With r2SCAN+D3(BJ), we obtain for W2TaReS8 (P-6m2) (+2% uniaxial strain along [11-20], other dimensions held) a density of electronic states g(E) within roughly 0.4 eV on either side of the Fermi level of 0.307 states/eV per atom, a spin polarization ratio near the Fermi energy of 17.87 %, a largest on-site spin moment of 0.451 μ_B, a strain energy per atom of 4.465 meV atom⁻¹ and a uniaxial stress σ (positive in tension) of 3.880 GPa.

Calculations on NbSb2 (C2/m) with rSCAN yield a density of electronic states g(E) within roughly 0.4 eV on either side of the Fermi level of 0.214 states/eV per atom.

With GGA-PBE, we obtain for Si6C5Ge (P3m1) (remark: doubtful) a density of electronic states g(E) within roughly 0.4 eV on either side of the Fermi level of 0.136 states/eV per atom.

With GFN1-xTB (tight binding), we obtain for NbW2MoS8 (P3m1) (at 1 GPa) a density of electronic states g(E) within roughly 0.4 eV on either side of the Fermi level of 0.257 states/eV per atom.

With r²SCAN, we obtain for WMo3N2 (Imm2) a density of electronic states g(E) within roughly 0.4 eV on either side of the Fermi level of 0.553 states/eV per atom and an energy relative to the Pmm2 ordering of -3.327 meV atom⁻¹.

Calculations on Ti6AlN7 (C2/m) with optB88-vdW yield a density of electronic states g(E) within roughly 0.4 eV on either side of the Fermi level of 0.367 states/eV per atom.

With GGA-PBEsol, we obtain for Pd6Si2Ge (P-62m) a density of electronic states g(E) within roughly 0.4 eV on either side of the Fermi level of 0.204 states/eV per atom and an energy relative to the P-6 ordering of 34.27 meV atom⁻¹.

With revPBE, we obtain for Fe3Co2Ni7 (P-4m2) a density of electronic states g(E) within roughly 0.4 eV on either side of the Fermi level of 0.747 states/eV per atom, a spin polarization ratio near the Fermi energy of -51.13 % and a largest on-site spin moment of 2.814 μ_B.

With GGA-PBE, we obtain for Ta3NbTi2C6 (C2) a density of electronic states g(E) within roughly 0.4 eV on either side of the Fermi level of 0.315 states/eV per atom.

Calculations on LiAgSbNi3O8 (R3m) with PBE+U yield a density of electronic states g(E) within roughly 0.4 eV on either side of the Fermi level of 0.332 states/eV per atom, a spin polarization ratio near the Fermi energy of 89.65 % and a largest on-site spin moment of 1.478 μ_B.

Calculations on ZrMo3Fe3Si6 (Cmm2) (at 20 GPa) with GGA-PBE (remark: not the ground state) yield a density of electronic states g(E) within roughly 0.4 eV on either side of the Fermi level of 0.674 states/eV per atom, a spin polarization ratio near the Fermi energy of -4.90 % and a largest on-site spin moment of 1.671 μ_B.

Calculations on Ba4Sb3 (I-43d) (on the lattice of Ba4Bi3) with GGA-PBEsol (remark: doubtful) yield a density of electronic states g(E) within roughly 0.4 eV on either side of the Fermi level of 0.645 states/eV per atom.

With GGA-PBEsol, we obtain for NiCuSn2 (P3m1) a density of electronic states g(E) within roughly 0.4 eV on either side of the Fermi level of 0.408 states/eV per atom.

With LAK, we obtain for NbZr2TiSi8 (Amm2) a density of electronic states g(E) within roughly 0.4 eV on either side of the Fermi level of 0.336 states/eV per atom.

Calculations on NaVS2 (C2/m) (+1.5% biaxial strain in the (001) plane) with GGA-PBE yield a density of electronic states g(E) within roughly 0.4 eV on either side of the Fermi level of 0.685 states/eV per atom and a largest on-site spin moment of 1.754 μ_B.

Calculations on ZrTa2C3 (P-3m1) with rev-vdW-DF2 yield a density of electronic states g(E) within roughly 0.4 eV on either side of the Fermi level of 0.288 states/eV per atom.

Calculations on ordered Hf0.5Ti0.5N (C2) (+2.4% biaxial strain in the (001) plane) with r²SCAN yield a density of electronic states g(E) within roughly 0.4 eV on either side of the Fermi level of 0.389 states/eV per atom.

Calculations on Zr2NbCN2 (Cm) (Cm order with 67% unlike pairs) with r²SCAN (remark: doubtful: the average over energy may be far from the value at the Fermi level itself, and can even change the other way) yield a density of electronic states g(E) within roughly 0.4 eV on either side of the Fermi level of 0.448 states/eV per atom.

With GGA-PBEsol, we obtain for Pt7Si4 (Imm2) (at 2 GPa) a density of electronic states g(E) within roughly 0.4 eV on either side of the Fermi level of 0.321 states/eV per atom.

With LDA, we obtain for ordered Ti0.8Zr0.2Se2 (P-3m1) a density of electronic states g(E) within roughly 0.4 eV on either side of the Fermi level of 0.328 states/eV per atom.

With r²SCAN, we obtain for VTaC2 (P-6) (at 15 GPa) (remark: doubtful: the average over energy may be far from the value at the Fermi level itself, and can even change the other way) a density of electronic states g(E) within roughly 0.4 eV on either side of the Fermi level of 0.387 states/eV per atom.

Calculations on ordered Zr0.25Ti0.75Si2 (Amm2) (+1.6% uniaxial strain along [010], other dimensions held) with LDA yield a density of electronic states g(E) within roughly 0.4 eV on either side of the Fermi level of 0.316 states/eV per atom.

With LDA, we obtain for IrPt3Ni4Si8 (Pm) a density of electronic states g(E) within roughly 0.4 eV on either side of the Fermi level of 0.270 states/eV per atom.

With GGA-PBE, we obtain for InGa3Sb2P6 (P-4m2) a density of electronic states g(E) within roughly 0.4 eV on either side of the Fermi level of 0.379 states/eV per atom.

With vdW-DF-C09, we obtain for MoV3O8 (Cm) a density of electronic states g(E) within roughly 0.4 eV on either side of the Fermi level of 0.415 states/eV per atom.

With GGA-PBE, we obtain for W2Ti2S3Se5 (P3m1) a density of electronic states g(E) within roughly 0.4 eV on either side of the Fermi level of 0.285 states/eV per atom.

With GGA-PBEsol, we obtain for CuCo2Te4 (Fd-3m) a density of electronic states g(E) within roughly 0.4 eV on either side of the Fermi level of 0.445 states/eV per atom.

Calculations on As (Im-3m) with LDA yield a density of electronic states g(E) within roughly 0.4 eV on either side of the Fermi level of 0.519 states/eV per atom and an E − E(Pm-3m) of 318.9 meV atom⁻¹.

With GGA-PBE, we obtain for Ti2Nb3CrN6 (Cm) a density of electronic states g(E) within roughly 0.4 eV on either side of the Fermi level of 0.497 states/eV per atom, a spin polarization ratio near the Fermi energy of 6.49 % and a largest on-site spin moment of 1.990 μ_B.

In the lab, WS2 (P63/mmc) shows a Young's modulus of 302.4 GPa (monolayer). Calculations on WS2 (Pa-3) with rev-vdW-DF2 yield a density of electronic states g(E) within roughly 0.4 eV on either side of the Fermi level of 1.035 states/eV per atom, a VRH shear modulus G of 59.80 GPa, an aggregate Young's modulus Y (VRH) of 158.8 GPa, an E − E(R3m) of 654.1 meV atom⁻¹, a Poisson's ratio νH in the Hill approximation of 0.328 and a polycrystalline P-wave velocity of 5.396 km/s.

With GGA-PBE, we obtain for NbTi3O8 (Immm) (-0.5% biaxial strain in the (001) plane) (remark: doubtful: the average over energy may be far from the value at the Fermi level itself, and can even change the other way) a density of electronic states g(E) within roughly 0.4 eV on either side of the Fermi level of 0.351 states/eV per atom.

Calculations on VW2MoS8 (P3m1) (at 1 GPa) with GGA-PBE yield a density of electronic states g(E) within roughly 0.4 eV on either side of the Fermi level of 0.155 states/eV per atom, a spin polarization ratio near the Fermi energy of -21.29 % and a largest on-site spin moment of 0.822 μ_B.